| crystal | symmetry | method | density of states within about 0.2 eV of the Fermi energy [states/eV per atom] |
|---|---|---|---|
| Zr6GaZn | P-6m2 | N12 | 1.044 |